DFT results

Formula, Case, Method, Remark, Stable charge state at the VBM of 4H-SiC [e], Defect charge state with the Fermi level at the conduction band edge of 4H-SiC [e]
near-interfacial N atom occupying one C site in a stack of SiO2 on the polar planes of 4H-SiC, "1.5 Å into the 4H-SiC from interface 1, the Si face, (0001), of 4H-SiC against SiO2, at a site bonded to 4 Si", HSE06, one site in one model; shallow levels aren't counted, 1, 0.00